Simulation summary

Np<sub>2</sub>AsON (#156) was studied in r²SCAN, where its atomic volume equals 17.6 A^3/atom.
C<sub>17</sub>H<sub>19</sub>ClN<sub>2</sub>O (#2) was studied in r2SCAN+rVV10, where its atomic volume equals 9.1 A^3/atom.
Mn6ZnP4 (P-6m2) was studied in r²SCAN, where its atomic volume equals 13.4 A^3/atom.
AgY<sub>6</sub>Te<sub>5</sub> (#12) was studied in r2SCAN+rVV10, where its atomic volume equals 28.7 A^3/atom.